DFT results

missing O atom near the interface of amorphous SiO2 with amorphous InGaZnO4, atomistic model 2, 1.8 Å into the amorphous SiO2 from interface 1, total charge 0, reaction: Si-Si + H2 → Si-H + H-Si by HSE06 + transition-state theory with a kT/h prefactor (remark: one path at one site in one model; may include a change elsewhere in the stack; not checked against measurements) → lg(k_f/s⁻¹), ZPE-corrected, at 125 °C -7.6, lg(k_f/s⁻¹), ZPE-corrected, at 400 °C 1.0, log10(k_rev/s⁻¹) with zero-point energy correction at 125 °C -28.8, log10(k_rev/s⁻¹) with zero-point energy correction at 400 °C -11.6
SiHF3 adsorbed on the Si/Ti-terminated Ti5Si3(0001) surface by optB88-vdW//rev-vdW-DF2 (remark: the same calculation in rev-vdW-DF2 missed its lab check on binding energies; the program warned about an electronic state) → harmonic-oscillator adsorption free energy at 10 Pa, 200 °C -0.58 eV, harmonic-oscillator adsorption free energy at 10 Pa, 300 °C -0.32 eV, harmonic-oscillator adsorption free energy at 10 Pa, 400 °C -0.06 eV